Computed values

Compound  Space group  System  Functional  Remark  Result
MgCu3O4  Pm-3m  -  r²SCAN+D3(BJ)  -  calculated band gap 0.0 eV
ScZn2Ga2  I4/mmm  (100) surface, 5.9 Å film  r²SCAN+rVV10  -  surface formation energy 1.6 J/m²
Cd<sub>4</sub>ZnSe<sub>2</sub>S<sub>2</sub>Te  C2  -  PBEsol  doubtful  hole effective mass m<sub>h</sub>* harmonically averaged over directions 0.182 m_0
NaBi<sub>3</sub>O<sub>4</sub>Br<sub>2</sub>(110)  Amm2  5.9 Å thick layer  HSE06  -  EA 2.3 eV